{"formula": "cubic LaPt", "sg": "Fm-3m", "case": "(110) slab, t_film = 4.2 Å", "xc": "sX-LDA", "vacuum work function [eV]": 3.43}
{"formula": "Rh4CoAl5", "sg": "P4/mmm", "case": "(110) surface, 8.3 Å film", "xc": "HISS", "remark": "doubtful", "vacuum work function [eV]": 4.76}
{"formula": "orthorhombic IrLaZn", "sg": "Pnma", "case": "(100) slab, t_film = 10.6 Å", "xc": "r²SCAN+SOC", "vacuum work function [eV]": 4.01}
{"formula": "Y2ZrRh3", "sg": "P-3m1", "case": "(10-10) surface, 16.3 Å film", "xc": "PBEsol", "vacuum work function [eV]": 3.02}
{"formula": "trigonal Co3NiRh2", "sg": "P3m1", "case": "(11-20) slab, t_film = 6.4 Å", "xc": "HSE06", "remark": "doubtful", "vacuum work function [eV]": 4.43}
{"formula": "Cu4Ni", "case": "(110) surface slab, ~8 Å thick ({210} of the parent cubic lattice)", "xc": "HSE06", "vacuum work function [eV]": 4.28}
{"formula": "triclinic Se3V2", "sg": "P-1", "case": "(100) slab, t_film = 12.3 Å", "xc": "PBEsol", "remark": "not the ground state; doubtful", "vacuum work function [eV]": 4.51}
{"formula": "tetragonal Ba2Bi", "sg": "I4/mmm", "case": "(100) slab, t_film = 7.8 Å", "xc": "WC", "vacuum work function [eV]": 1.35}
{"formula": "orthorhombic GePtSc", "sg": "Pnma", "case": "(001) slab, t_film = 7.4 Å", "xc": "PBEsol", "vacuum work function [eV]": 3.61}
{"formula": "B8 AlP", "case": "(11-20) slab, t_film = 7.2 Å", "xc": "LDA", "remark": "doubtful", "vacuum work function [eV]": 5.81}
{"formula": "NiAs-type CoS", "sg": "P63/mmc", "case": "(10-10) surface, 11.4 Å film", "expt.": "CoS (P63/mmc): work function 4.21 eV (powder, UPS)", "xc": "rev-vdW-DF2", "vacuum work function [eV]": 5.25}
{"formula": "monoclinic Ba2CaSr6", "sg": "C2/m", "case": "(100) slab, t_film = 12.5 Å", "xc": "LDA", "vacuum work function [eV]": 0.93}
{"formula": "Zr4CSb2As", "case": "(11-20) film, about 7 Å thick", "xc": "r2SCAN", "vacuum work function [eV]": 4.04}
{"formula": "ScZrTi2P2", "sg": "I4mm", "case": "(100) surface, 3.7 Å film", "xc": "LDA", "vacuum work function [eV]": 3.65}
{"formula": "trigonal AlIn2N3", "sg": "P-3m1", "case": "(10-10) slab, t_film = 8.2 Å", "xc": "HISS", "vacuum work function [eV]": 5.25}
{"formula": "Ti4GeC2Bi", "sg": "P-6m2", "case": "(11-20) surface, 7.9 Å film", "xc": "PBEsol", "vacuum work function [eV]": 3.84}
{"formula": "MgScY2", "case": "(110) surface slab, thickness of about 7 Å, with substitution of the outermost Mg by Cd", "xc": "LDA", "vacuum work function [eV]": 3.22}
{"formula": "rhombohedral F6KRh", "sg": "R-3", "case": "(11-20) slab, t_film = 11.2 Å", "xc": "PBEsol", "vacuum work function [eV]": 7.77}
{"formula": "hexagonal Sb2SnTi6", "sg": "P-62m", "case": "(10-10) slab, t_film = 18.6 Å", "xc": "HISS", "vacuum work function [eV]": 3.78}
{"formula": "AlIrRuTi", "case": "(110) surface slab, approximately 11 Å thick", "xc": "LDA", "vacuum work function [eV]": 4.64}
{"formula": "Nb3Ti3Zr", "case": "(001) surface slab, about 15 Å thick, orientation given in the ordered crystal's axes, with hafnium in place of the outermost zirconium", "xc": "optB88-vdW", "vacuum work function [eV]": 3.62}
{"formula": "hexagonal Ru3V", "sg": "P6_3/mmc", "case": "(0001) slab, t_film = 6.3 Å", "xc": "r2SCAN", "vacuum work function [eV]": 4.67}
{"formula": "orthorhombic AgAuLa2Mg4", "sg": "Amm2", "case": "(110) slab, t_film = 6.0 Å", "xc": "PBEsol", "vacuum work function [eV]": 3.59}
{"formula": "CrWCN", "sg": "P3m1", "case": "(11-20) surface, 4.2 Å film", "xc": "r2SCAN", "remark": "doubtful", "vacuum work function [eV]": 4.31}
{"formula": "Ca2Pd2Ag", "sg": "Immm", "case": "(100) surface, 8.9 Å film", "xc": "LDA", "vacuum work function [eV]": 3.60}
{"formula": "Mg3PdZn", "case": "(110) surface slab, about 9 Å thick, orientation given in the ordered crystal's axes, with indium in place of the outermost magnesium", "xc": "PBEsol", "vacuum work function [eV]": 4.12}
{"formula": "GaHgITe", "case": "neutral Hg on the I site in a sheet, 36-site supercell", "xc": "WC", "remark": "doubtful", "vacuum work function [eV]": 4.03}
{"formula": "cubic Cl6Fr2Ta", "sg": "Fm-3m", "case": "(111) slab, t_film = 18.0 Å", "xc": "HSEsol", "vacuum work function [eV]": 3.08}
{"formula": "tetragonal MnTa2", "sg": "I4/mmm", "case": "(001) slab, t_film = 14.5 Å", "xc": "r²SCAN+rVV10", "vacuum work function [eV]": 4.50}
{"formula": "trigonal Ge7Ta10", "sg": "P-31m", "case": "(10-10) slab, t_film = 13.4 Å", "xc": "optB88-vdW", "vacuum work function [eV]": 4.85}
{"formula": "OSc2", "case": "(101) surface slab, approximately 12 Å thick", "xc": "PBEsol", "vacuum work function [eV]": 3.06}
{"formula": "Sr2NiCu3Si2", "sg": "P3m1", "case": "(11-20) surface, 6.1 Å film", "xc": "PBEsol", "vacuum work function [eV]": 3.53}